Simulation summary

Within HSE06, near-interface V_Ge in a SiO2/Si0.5Ge0.5(001) stack (Si0.5Ge0.5 strained to the Si lattice) (9.0 Å from interface 2 into the Si0.5Ge0.5, site bonded to 2 Ge plus 2 Si, E_F at Si0.5Ge0.5 valence-band top, chemical potential from Ge) (remark: one site in one model; not converged with the cell's size; not checked against measurements) is found to have a formation energy (charge -1) of 3.57 eV. interstitial H near the interfaces of Hf0.5Zr0.5O2 on an interfacial SiO2 layer on Si(001) (0.7 Å into the amorphous SiO2 from interface 2, the first interface of SiO2 with Hf0.5Zr0.5O2, bonded to 1 O at charge +1, bonded to 1 Hf at charge -1, Fermi level at the VBM of Si, against H2 molecules) was studied in HISS (remark: one site in one model; the H stays a proton, with its electrons on the stack's own atoms; not checked against measurements), where its formation energy (charge 0) equals 2.18 eV. Within r2SCAN+rVV10//rev-vdW-DF2, SiHI2 adsorbed on the Si-terminated (111) face of CoSi2 after preadsorption of 1.8 PF3 species per nm² (lateral cell area: 1.12 nm²) (remark: the same calculation in rev-vdW-DF2 missed its lab check on clean surfaces) is found to have a formation energy (against HI(g), SiH4(g) and H2(g)) of -2.91 eV. AlF2 adsorbed on the Al-terminated Ni2Al3(10-11) surface was studied in rev-vdW-DF2 (remark: this method missed its lab check), where its formation energy (against Al(s), HF(g) and H2(g)) equals -3.82 eV. Within optB88-vdW//rev-vdW-DF2, SiHI2 adsorbed on Si-terminated tetragonal MoSi2(112) precovered with 3.6 (Cp) per nm² (1.65 nm² cell) (remark: the same calculation in rev-vdW-DF2 missed its lab check on clean surfaces; the layer rearranges into a higher form than its reference, and a lower one may exist; the search may have missed a lower arrangement of the layer) is found to have a formation energy (against HI(g), SiH4(g) and H2(g)) of -1.53 eV. Within optB88-vdW//rev-vdW-DF2, Al(hfac)I adsorbed on Al/Cu-terminated θ-CuAl2(101) (hfac: hexafluoroacetylacetonate) (remark: the same calculation in rev-vdW-DF2 missed its lab check) is found to have a formation energy (against Al(s), HI(g), H2O(g), CH4(g), HF(g) and H2(g)) of 4.56 eV. Within RPBE//rev-vdW-DF2, SiCl3 adsorbed on Si-terminated NiSi2(111) precovered with 15.6 Ni per nm² (lateral cell area: 1.15 nm²) (remark: the same calculation in rev-vdW-DF2 missed its lab check on clean surfaces) is found to have a formation energy (against HCl(g), SiH4(g) and H2(g)) of -2.83 eV and a change in adsorption energy from the clean surface (positive if weaker) of -0.52 eV. Zr(CH3)I3 on aluminum-terminated D0₂₃-structured ZrAl3(110) was studied in optB88-vdW//rev-vdW-DF2 (remark: the same calculation in rev-vdW-DF2 missed its lab check), where its formation energy (against Zr(s), CH4(g), HI(g) and H2(g)) equals -6.01 eV. Al(CH3) adsorbed on the Al/Ru-terminated RuAl(110) surface was studied in rev-vdW-DF2 (remark: this method missed its lab check), where its formation energy (against Al(s), CH4(g) and H2(g)) equals -0.94 eV. Al(C2H5)(acac) adsorbed on Al/Cu-terminated η2-CuAl(001) (axes b < c < a) (acac: acetylacetonate) was studied in rev-vdW-DF2 (remark: this method missed its lab check), where its formation energy (against Al(s), CH4(g), H2O(g) and H2(g)) equals 2.73 eV. O* on Rh(211) with 5.6 pre-adsorbed C* per nm² (lateral cell area: 1.07 nm²) was studied in r2SCAN+rVV10//rev-vdW-DF2 (remark: the same calculation in rev-vdW-DF2 missed its lab check on clean surfaces; the surface itself rearranges; the layer has a lower arrangement that the search missed; the slab's lower magnetic state isn't used), where its formation energy (against H2O(g) and H2(g)) equals 0.16 eV and its change in adsorption energy from the clean surface (positive if weaker) equals 0.05 eV. a Si vacancy near the interface of SiO2 on Si(001) (model 3) (4.9 Å into the Si from interface 1, at a site bonded to 4 Si, Fermi level at the VBM of Si, against Si) was studied in HSE06 (remark: one site in one model; a nearby site is lower; a lower state of another sort isn't counted; not checked against measurements), where its formation energy (charge -1) equals 4.38 eV.